DFT results

LDA (VWN) gives RhPdCuAl (F-43m) (P = 6 GPa) a theoretical band gap of 0.00 eV.

HSE06 predicts that TaMoVCrC2 (P4mm) (-1% [110] uniaxial strain) has a theoretical band gap of 0.00 eV.